First-principles data

[HISS] O vacancy near the SiO2/strained-Si0.5Ge0.5(001) interface, strain set by Si, 5.7 Å into the amorphous SiO2 from interface 1, total charge 0, reaction: Si-Si + HF → Si-F + H-Si (remark: one path at one site in one model; not checked against measurements): saddle-point energy relative to the neutral site and HF at infinite separation = 1.45 eV, energy of the reaction-path end point relative to the neutral site and HF at infinite separation = -2.91 eV